Relaxed structures from a DFT study of Al(CH3)2 adsorbed on Al-terminated Ni2Al3(10-11)

They can include metastable forms and reference structures, such as a clean host or a free molecule. Learned potentials proposed many of the starting structures, and made any amorphous part.

A slab (Al61C2H6Ni30), relaxed in rev-vdW-DF2 with the first 50 atoms held:
99
Lattice="11.7163 0 0 -5.5533 10.3166 0 0 0 25" pbc="T T F"
Al 5.361 1.13 6
Al 1.908 3.193 6
Al -1.546 5.256 6
Al 6.716 7.32 6
Al 3.262 9.383 6
Al 2.685 0.572 6.107
Al 8.154 1.882 6.054
Al -0.769 2.635 6.107
Al 4.7 3.946 6.054
Al 7.493 4.698 6.107
Al 1.246 6.009 6.054
Al 4.039 6.762 6.107
Al -2.208 8.072 6.054
Al 0.585 8.825 6.107
Al 6.055 10.136 6.054
Ni 9.837 0.777 7.418
Ni 6.383 2.841 7.418
Ni 2.929 4.904 7.418
Ni -0.524 6.967 7.418
Ni -3.978 9.031 7.418
Ni 7.162 0.221 7.528
Ni 3.708 2.284 7.528
Ni 0.254 4.348 7.528
Ni -3.2 6.411 7.528
Ni 5.063 8.474 7.528
Al 2.598 0.427 8.839
Al -0.856 2.49 8.839
Al 7.407 4.553 8.839
Al 3.953 6.617 8.839
Al 0.499 8.68 8.839
Al 5.391 1.179 8.892
Al 8.184 1.932 8.946
Al 1.937 3.243 8.892
Al 4.73 3.995 8.946
Al -1.517 5.306 8.892
Al 1.276 6.059 8.946
Al 6.746 7.369 8.892
Al -2.178 8.122 8.946
Al 3.292 9.433 8.892
Al 6.085 10.185 8.946
Ni 7.074 0.074 10.257
Ni 3.62 2.138 10.257
Ni 0.166 4.201 10.257
Ni -3.287 6.264 10.257
Ni 4.975 8.328 10.257
Ni 0.945 1.582 10.366
Ni 9.207 3.645 10.366
Ni 5.753 5.708 10.366
Ni 2.299 7.771 10.366
Ni -1.155 9.835 10.366
Al 8.099 1.795 11.636
Al 4.65 3.855 11.636
Al 1.177 5.933 11.642
Al 6.021 10.039 11.642
Al 2.605 0.441 11.707
Al -0.846 2.503 11.696
Al 7.423 4.581 11.715
Al 3.959 6.631 11.696
Al -2.269 7.97 11.68
Al 0.508 8.693 11.707
Al 5.409 1.21 11.774
Al 1.958 3.289 11.763
Al -1.498 5.335 11.811
Al 6.762 7.4 11.811
Al 3.322 9.473 11.763
Ni 0.826 1.422 13.176
Ni 9.091 3.456 13.159
Ni 5.641 5.517 13.159
Ni 2.215 7.591 13.176
Ni -1.259 9.661 13.176
Ni 9.903 0.851 13.263
Ni 6.418 2.899 13.26
Ni 2.963 4.997 13.263
Ni -0.5 7.071 13.28
Ni -3.898 9.101 13.28
Al 8 1.599 14.408
Al 4.523 3.675 14.408
Al 1.067 5.771 14.415
Al 5.93 9.864 14.415
Al 2.708 0.659 14.452
Al 5.344 1.1 14.488
Al -0.752 2.715 14.451
Al 1.87 3.197 14.459
Al 7.485 4.685 14.47
Al 4.101 6.816 14.451
Al 0.651 8.886 14.452
Al 3.282 9.352 14.459
Al -1.591 5.245 14.554
Al 6.727 7.275 14.554
Al -2.264 7.977 14.638
Al -3.269 6.293 16.428
H -1.645 9.043 16.484
C -2.174 8.133 16.832
H -1.429 7.614 17.457
H -2.987 8.525 17.465
H 7.529 4.735 18.261
C 8.085 5.684 18.272
H -2.695 5.52 18.829
H 7.483 6.422 18.826

A slab (Al61C2H6Ni30), relaxed in rev-vdW-DF2 with the first 50 atoms held:
99
Lattice="11.7163 0 0 -5.5533 10.3166 0 0 0 25" pbc="T T F"
Al 5.361 1.13 6
Al 1.908 3.193 6
Al -1.546 5.256 6
Al 6.716 7.32 6
Al 3.262 9.383 6
Al 2.685 0.572 6.107
Al 8.154 1.882 6.054
Al -0.769 2.635 6.107
Al 4.7 3.946 6.054
Al 7.493 4.698 6.107
Al 1.246 6.009 6.054
Al 4.039 6.762 6.107
Al -2.208 8.072 6.054
Al 0.585 8.825 6.107
Al 6.055 10.136 6.054
Ni 9.837 0.777 7.418
Ni 6.383 2.841 7.418
Ni 2.929 4.904 7.418
Ni -0.524 6.967 7.418
Ni -3.978 9.031 7.418
Ni 7.162 0.221 7.528
Ni 3.708 2.284 7.528
Ni 0.254 4.348 7.528
Ni -3.2 6.411 7.528
Ni 5.063 8.474 7.528
Al 2.598 0.427 8.839
Al -0.856 2.49 8.839
Al 7.407 4.553 8.839
Al 3.953 6.617 8.839
Al 0.499 8.68 8.839
Al 5.391 1.179 8.892
Al 8.184 1.932 8.946
Al 1.937 3.243 8.892
Al 4.73 3.995 8.946
Al -1.517 5.306 8.892
Al 1.276 6.059 8.946
Al 6.746 7.369 8.892
Al -2.178 8.122 8.946
Al 3.292 9.433 8.892
Al 6.085 10.185 8.946
Ni 7.074 0.074 10.257
Ni 3.62 2.138 10.257
Ni 0.166 4.201 10.257
Ni -3.287 6.264 10.257
Ni 4.975 8.328 10.257
Ni 0.945 1.582 10.366
Ni 9.207 3.645 10.366
Ni 5.753 5.708 10.366
Ni 2.299 7.771 10.366
Ni -1.155 9.835 10.366
Al 8.104 1.792 11.636
Al 4.631 3.87 11.642
Al -2.241 7.975 11.642
Al 6 10.048 11.636
Al 2.608 0.439 11.696
Al -0.839 2.518 11.715
Al 7.414 4.568 11.696
Al 1.185 5.907 11.681
Al 3.962 6.629 11.707
Al 0.506 8.694 11.708
Al 5.412 1.225 11.763
Al 1.956 3.272 11.81
Al -1.5 5.336 11.811
Al 6.776 7.41 11.763
Al 3.31 9.463 11.774
Ni 0.829 1.392 13.159
Ni 9.096 3.453 13.159
Ni 5.67 5.527 13.176
Ni 2.196 7.597 13.176
Ni -1.273 9.675 13.176
Ni 9.873 0.836 13.26
Ni 6.417 2.933 13.263
Ni 2.954 5.008 13.28
Ni -0.444 7.037 13.28
Ni -3.913 9.104 13.263
Al 7.979 1.613 14.408
Al 4.52 3.706 14.415
Al -2.332 7.802 14.415
Al 5.901 9.851 14.407
Al 2.703 0.653 14.451
Al 5.325 1.132 14.459
Al -0.777 2.621 14.47
Al 7.555 4.751 14.451
Al 4.107 6.825 14.45
Al 6.739 7.288 14.459
Al 0.608 8.91 14.454
Al 3.243 9.354 14.488
Al 1.862 3.183 14.554
Al -1.536 5.212 14.554
Al 1.189 5.914 14.639
Al 0.18 4.233 16.428
H 1.874 6.94 16.486
C 1.283 6.068 16.832
H 0.474 6.51 17.436
H 1.984 5.523 17.485
H -0.786 2.704 18.262
C -0.18 3.623 18.272
H 0.756 3.402 18.81
H -0.731 4.385 18.845

A slab (Al61C2H6Ni30), relaxed in rev-vdW-DF2 with the first 50 atoms held:
99
Lattice="11.7163 0 0 -5.5533 10.3166 0 0 0 25" pbc="T T F"
Al 5.361 1.13 6
Al 1.908 3.193 6
Al -1.546 5.256 6
Al 6.716 7.32 6
Al 3.262 9.383 6
Al 2.685 0.572 6.107
Al 8.154 1.882 6.054
Al -0.769 2.635 6.107
Al 4.7 3.946 6.054
Al 7.493 4.698 6.107
Al 1.246 6.009 6.054
Al 4.039 6.762 6.107
Al -2.208 8.072 6.054
Al 0.585 8.825 6.107
Al 6.055 10.136 6.054
Ni 9.837 0.777 7.418
Ni 6.383 2.841 7.418
Ni 2.929 4.904 7.418
Ni -0.524 6.967 7.418
Ni -3.978 9.031 7.418
Ni 7.162 0.221 7.528
Ni 3.708 2.284 7.528
Ni 0.254 4.348 7.528
Ni -3.2 6.411 7.528
Ni 5.063 8.474 7.528
Al 2.598 0.427 8.839
Al -0.856 2.49 8.839
Al 7.407 4.553 8.839
Al 3.953 6.617 8.839
Al 0.499 8.68 8.839
Al 5.391 1.179 8.892
Al 8.184 1.932 8.946
Al 1.937 3.243 8.892
Al 4.73 3.995 8.946
Al -1.517 5.306 8.892
Al 1.276 6.059 8.946
Al 6.746 7.369 8.892
Al -2.178 8.122 8.946
Al 3.292 9.433 8.892
Al 6.085 10.185 8.946
Ni 7.074 0.074 10.257
Ni 3.62 2.138 10.257
Ni 0.166 4.201 10.257
Ni -3.287 6.264 10.257
Ni 4.975 8.328 10.257
Ni 0.945 1.582 10.366
Ni 9.207 3.645 10.366
Ni 5.753 5.708 10.366
Ni 2.299 7.771 10.366
Ni -1.155 9.835 10.366
Al 4.681 3.863 11.644
Al 1.2 5.924 11.643
Al -2.26 7.991 11.643
Al 5.992 10.079 11.645
Al 2.601 0.452 11.705
Al 8.091 1.776 11.671
Al 3.974 6.631 11.705
Al 0.525 8.723 11.733
Al 5.404 1.228 11.756
Al -0.815 2.541 11.767
Al 1.989 3.284 11.76
Al 7.432 4.614 11.767
Al -1.494 5.345 11.756
Al 6.757 7.435 11.76
Al 3.328 9.468 11.755
Ni 9.094 3.455 13.085
Ni 0.828 1.405 13.24
Ni 5.653 5.521 13.239
Ni 2.191 7.582 13.184
Ni -1.269 9.649 13.185
Ni 9.845 0.876 13.276
Ni 6.467 2.894 13.275
Ni 3.013 4.995 13.255
Ni -0.472 7.054 13.261
Ni -3.938 9.148 13.256
Al 2.771 0.69 14.44
Al 5.455 1.054 14.427
Al 4.536 3.611 14.402
Al -1.57 5.215 14.425
Al 1.095 5.738 14.414
Al 4.103 6.892 14.441
Al -2.375 7.809 14.414
Al 3.152 9.428 14.425
Al 5.838 9.833 14.403
Al 1.862 3.214 14.451
Al 6.755 7.29 14.451
Al 0.588 8.828 14.522
Al -0.787 2.648 14.615
Al 7.513 4.69 14.614
Al 8.114 1.815 14.686
Al 9.228 3.687 16.506
H 7.619 0.914 16.622
C 8.139 1.854 16.894
H 8.971 1.507 17.53
H 7.397 2.394 17.505
H -1.595 5.249 18.343
C -2.135 4.29 18.355
H -1.517 3.564 18.907
H 8.646 4.439 18.919

A slab (Al61C2H6Ni30), relaxed in rev-vdW-DF2 with the first 50 atoms held:
99
Lattice="11.7163 0 0 -5.5533 10.3166 0 0 0 25" pbc="T T F"
Al 5.361 1.13 6
Al 1.908 3.193 6
Al -1.546 5.256 6
Al 6.716 7.32 6
Al 3.262 9.383 6
Al 2.685 0.572 6.107
Al 8.154 1.882 6.054
Al -0.769 2.635 6.107
Al 4.7 3.946 6.054
Al 7.493 4.698 6.107
Al 1.246 6.009 6.054
Al 4.039 6.762 6.107
Al -2.208 8.072 6.054
Al 0.585 8.825 6.107
Al 6.055 10.136 6.054
Ni 9.837 0.777 7.418
Ni 6.383 2.841 7.418
Ni 2.929 4.904 7.418
Ni -0.524 6.967 7.418
Ni -3.978 9.031 7.418
Ni 7.162 0.221 7.528
Ni 3.708 2.284 7.528
Ni 0.254 4.348 7.528
Ni -3.2 6.411 7.528
Ni 5.063 8.474 7.528
Al 2.598 0.427 8.839
Al -0.856 2.49 8.839
Al 7.407 4.553 8.839
Al 3.953 6.617 8.839
Al 0.499 8.68 8.839
Al 5.391 1.179 8.892
Al 8.184 1.932 8.946
Al 1.937 3.243 8.892
Al 4.73 3.995 8.946
Al -1.517 5.306 8.892
Al 1.276 6.059 8.946
Al 6.746 7.369 8.892
Al -2.178 8.122 8.946
Al 3.292 9.433 8.892
Al 6.085 10.185 8.946
Ni 7.074 0.074 10.257
Ni 3.62 2.138 10.257
Ni 0.166 4.201 10.257
Ni -3.287 6.264 10.257
Ni 4.975 8.328 10.257
Ni 0.945 1.582 10.366
Ni 9.207 3.645 10.366
Ni 5.753 5.708 10.366
Ni 2.299 7.771 10.366
Ni -1.155 9.835 10.366
Al 8.108 1.794 11.642
Al 4.646 3.862 11.629
Al 1.206 5.928 11.649
Al -2.26 7.983 11.633
Al 2.605 0.445 11.691
Al -0.85 2.501 11.712
Al 7.421 4.578 11.705
Al 6.777 7.416 11.744
Al 0.508 8.691 11.702
Al 5.987 10.04 11.692
Al 5.413 1.219 11.769
Al 1.958 3.28 11.763
Al -1.487 5.345 11.76
Al 3.987 6.677 11.771
Al 3.308 9.474 11.801
Ni 0.846 1.409 13.194
Ni 6.436 2.921 13.246
Ni 9.096 3.478 13.177
Ni 5.635 5.516 13.163
Ni 2.211 7.604 13.238
Ni -3.927 9.126 13.219
Ni -1.272 9.652 13.159
Ni 9.895 0.842 13.283
Ni 2.969 4.967 13.255
Ni -0.491 7.044 13.253
Al 2.744 0.637 14.449
Al 8.018 1.637 14.409
Al 4.542 3.65 14.407
Al 1.081 5.755 14.429
Al 6.675 7.321 14.422
Al -2.391 7.825 14.412
Al 0.593 8.872 14.435
Al 5.391 1.083 14.477
Al -0.752 2.693 14.47
Al 1.883 3.178 14.464
Al 7.504 4.765 14.464
Al -1.581 5.249 14.46
Al 4.021 6.66 14.617
Al 3.269 9.374 14.62
Al 6.001 9.989 14.574
Al 4.962 8.351 16.438
H 2.204 9.672 16.613
C 3.222 9.424 16.961
H 9.177 0.025 17.422
H 3.033 8.67 17.75
H 6.879 7.559 17.986
C 5.87 7.964 18.154
H 5.303 7.222 18.739
H 5.966 8.877 18.762

A slab (Al61C2H6Ni30), relaxed in rev-vdW-DF2 with the first 50 atoms held:
99
Lattice="11.7163 0 0 -5.5533 10.3166 0 0 0 25" pbc="T T F"
Al 5.361 1.13 6
Al 1.908 3.193 6
Al -1.546 5.256 6
Al 6.716 7.32 6
Al 3.262 9.383 6
Al 2.685 0.572 6.107
Al 8.154 1.882 6.054
Al -0.769 2.635 6.107
Al 4.7 3.946 6.054
Al 7.493 4.698 6.107
Al 1.246 6.009 6.054
Al 4.039 6.762 6.107
Al -2.208 8.072 6.054
Al 0.585 8.825 6.107
Al 6.055 10.136 6.054
Ni 9.837 0.777 7.418
Ni 6.383 2.841 7.418
Ni 2.929 4.904 7.418
Ni -0.524 6.967 7.418
Ni -3.978 9.031 7.418
Ni 7.162 0.221 7.528
Ni 3.708 2.284 7.528
Ni 0.254 4.348 7.528
Ni -3.2 6.411 7.528
Ni 5.063 8.474 7.528
Al 2.598 0.427 8.839
Al -0.856 2.49 8.839
Al 7.407 4.553 8.839
Al 3.953 6.617 8.839
Al 0.499 8.68 8.839
Al 5.391 1.179 8.892
Al 8.184 1.932 8.946
Al 1.937 3.243 8.892
Al 4.73 3.995 8.946
Al -1.517 5.306 8.892
Al 1.276 6.059 8.946
Al 6.746 7.369 8.892
Al -2.178 8.122 8.946
Al 3.292 9.433 8.892
Al 6.085 10.185 8.946
Ni 7.074 0.074 10.257
Ni 3.62 2.138 10.257
Ni 0.166 4.201 10.257
Ni -3.287 6.264 10.257
Ni 4.975 8.328 10.257
Ni 0.945 1.582 10.366
Ni 9.207 3.645 10.366
Ni 5.753 5.708 10.366
Ni 2.299 7.771 10.366
Ni -1.155 9.835 10.366
Al 8.098 1.796 11.633
Al 4.643 3.884 11.623
Al -2.248 7.983 11.643
Al 6.004 10.056 11.64
Al 2.601 0.439 11.698
Al -0.836 2.518 11.722
Al 7.422 4.59 11.716
Al -1.494 5.35 11.747
Al 1.203 5.904 11.69
Al 0.514 8.699 11.713
Al 5.406 1.217 11.769
Al 1.971 3.274 11.793
Al 3.982 6.664 11.785
Al 6.786 7.414 11.753
Al 3.306 9.482 11.758
Ni 0.814 1.383 13.222
Ni 6.437 2.905 13.237
Ni 9.085 3.456 13.156
Ni 5.652 5.515 13.183
Ni 2.189 7.594 13.182
Ni -1.267 9.656 13.176
Ni 9.887 0.861 13.262
Ni -0.476 7.028 13.262
Ni -3.907 9.124 13.27
Ni 2.944 5.009 13.364
Al 4.495 3.545 14.322
Al 2.768 0.716 14.43
Al 8.012 1.641 14.422
Al -1.579 5.22 14.424
Al 6.776 7.261 14.441
Al -2.334 7.82 14.428
Al 3.201 9.389 14.448
Al 5.85 9.776 14.39
Al 5.404 1.063 14.478
Al -0.781 2.694 14.494
Al 1.789 3.215 14.481
Al 7.508 4.714 14.478
Al 0.6 8.853 14.462
Al 1.063 5.89 14.641
Al 4.141 6.898 14.598
Al 3.085 5.294 16.238
H 0.098 5.97 16.762
C 1.188 6.15 16.83
H 1.343 7.216 17.058
H 4.674 3.613 17.445
C 3.707 4.084 17.684
H 1.443 5.566 17.737
H 2.991 3.277 17.901
H 3.853 4.679 18.602
